{"formula": "F_O in low-density a-InGaZnO4 (5.24 g/cm³)", "case": "at an O site with original Zn–O bonds of 1.99 and 2.00 Å and In–O bonds of 2.05 and 2.16 Å", "xc": "hybrid DFT (HSE06)", "remark": "a learned potential made the glass; not checked against measurements; one site in one model; the ion has left its site, so it's more like an interstitial near a neutral vacancy", "transition level ε(+/-) measured down from the CBM [eV]": -0.20}